NbSnY (space group P4/nmm, No. 129), Y_i^× center, cell size N_atoms = 24; DFT (LDA); average DOS within approximately ±0.4 eV of the Fermi level 0.749 states/eV per atom
CoRu3TaTi3 (space group P4mm, No. 99), Ru_Co^× center, 32-atom cell, chemical potentials of the pure elements; DFT-PBEsol; defect formation energy -0.57 eV
H4Na2Ni (space group I4/mmm, No. 139); mBEEF; average DOS within approximately ±0.4 eV of the Fermi level 0.150 states/eV per atom
Al3N5Sc2 (space group Imm2, No. 44), S_N center (next to 4 Al), 1-in-25 replacement; DFT-PBEsol; ΔE_sub 1.57 eV
ZnTiSiO5 (space group Cc), Al substituting for Zn, 1 in 4; DFT-PBEsol; total spin magnetic moment of the cell 1 μB; largest local spin magnetic moment μ_spin 0.328 μB
Ba3Ca8Sr3 (space group P-1, No. 2), V_Ba^× center (next to 2 Ba, 6 Ca and 4 Sr), 28-atom cell, chemical potentials of the pure elements; DFT-PBEsol; defect formation energy 1.00 eV
AsSb3Sc4 (space group Cmmm, No. 65), Ge_As center, 1-in-4 replacement; DFT (LDA); average DOS within approximately ±0.4 eV of the Fermi level 0.235 states/eV per atom
BiCl6CoRb (space group P312, No. 149), (11-20) facet, 6.7 Å thick; DFT-HSE06; calculated Eg 4.15 eV
CuO4RhZn (space group Imma, No. 74), V_Cu^× center, cell size N_atoms = 28; DFT-PBEsol; average DOS within approximately ±0.4 eV of the Fermi level 0.621 states/eV per atom
hexagonal GaTe, Cd_Te center, 1-in-16 replacement; r2SCAN+D3(BJ); lattice parameter along the a axis 4.077 Å; lattice parameter c 16.80 Å; average distance from the impurity site to the 3 nearest atoms 2.647 Å; relative variation of the volume per atom -0.795 %
CuIn3La (space group I4mm, No. 107), (100) facet, 4.5 Å thick; DFT-r2SCAN; average nearest-neighbor distance 2.765 Å; film thickness t from the outermost nuclear positions 2.829 Å; shortest interatomic distance 2.625 Å
Ca2GeO4 (space group Fddd, No. 70), In_Ge center, 1-in-4 replacement; DFT (LDA); calculated maximum gap around the Fermi energy 3.121 eV; calculated energy separation between the highest filled and lowest empty states 0.000 eV
CdO6TeTi (space group P312, No. 149); HSEsol; calculated Eg 3.80 eV
Cl6K3Sc (space group R-3, No. 148), Pb_Sc center, 1-in-4 replacement; DFT (LDA); total spin magnetic moment of the cell 0.996 μB; largest local spin magnetic moment μ_spin 0.204 μB
Cu5Ge (space group Cmmm, No. 65); DFT-HSE06; calculated Eg 0.00 eV
BaGe4Sb4Sr (space group P2/m, No. 10); SevenNet-0 (machine-learned potential); B0 27 GPa
WMo3Se6Te2 (space group Cm), P substituting for Se (site 1 of 3), 1 in 12; DFT-HSE06 (remark: doubtful: it includes the strain energy of another functional's geometry); ΔE_sub 1.39 eV
I2Mg (space group R-3m, No. 166); HSE06+D3; lattice parameter along the a axis 4.154 Å; lattice parameter c 42.57 Å; theoretical density 4.355 g/cc; average nearest-neighbor distance 2.915 Å; mean interlayer d-spacing 7.095 Å; vs measured: I2Mg (P-3m1): density = 4.43 g/cm³ (298 K)
ClO3PbV (space group Pnma, No. 62), Pb_i^× center, cell size N_atoms = 48; DFT-PBEsol; total spin magnetic moment of the cell 2 μB; largest local spin magnetic moment μ_spin 0.401 μB
Al3Ga2InSb6 (space group Pm, No. 6), Ga_Al^× center (site 3 of 3), 48-atom cell, chemical potentials of the pure elements; MACE-MPA-0+D3(BJ) (machine-learned potential); defect formation energy -0.07 eV
Ir4Nb3Zn (space group P4/mmm, No. 123), (110) facet, 10.1 Å thick; DFT-HSE06; calculated Eg 0.00 eV
MgCd4O5 (space group I4/mmm), (110) surface, 9.3 Å film; DFT-PBEsol; surface energy 0.63 J m⁻²
W2MoCo3 (space group Pmm2); PET-OMat-S (machine-learned potential) (remark: without LO-TO splitting); highest phonon wavenumber at q = 0 (without LO–TO splitting) 234 cm^-1
Heusler HfPd2Sn (space group Fm-3m, No. 225); DFT-r2SCAN; mean atomic volume 17.6 Å^3/atom
Br6CsRbSn (space group F-43m, No. 216); DFT-PBEsol; B0 12 GPa
BiInO2 (space group P63/mmc, No. 194), (10-10) facet, 11.6 Å thick; DFT-PBEsol; workfunction 4.07 eV
Au2BaMgZn2 (space group P-3m1, No. 164), (10-10) facet, 15.6 Å thick; PET-OMAD-S (machine-learned potential); surface energy 0.94 J m⁻²
Li3OPS3 (space group Cm, No. 8); DFT-r2SCAN; ΔEf -1.44 eV/atom
CoPt3 (space group R-3m, No. 166), (11-20) facet, 5.4 Å thick; DFT-PBEsol; surface energy 2.39 J m⁻²
C2N5Nb6W (space group P1, No. 1), N_C^× center (next to 6 Nb), 28-atom cell, chemical potentials of the pure elements; r2SCAN+D3(BJ) (remark: doubtful: it includes the strain energy of another functional's geometry); defect formation energy -2.15 eV
Lu2O4S3Y2 (space group Amm2, No. 38); DFT-PBEsol; orientationally averaged effective hole mass (harmonic average) 0.847 m₀; Y4S3O4–Lu4S3O4 mixing energy (Amm2 endmembers as reference) -1.780 meV per atom
NiO3Y (space group Pnma, No. 62), (100) facet, 5.5 Å thick; DFT (LDA); electron affinity 5.81 eV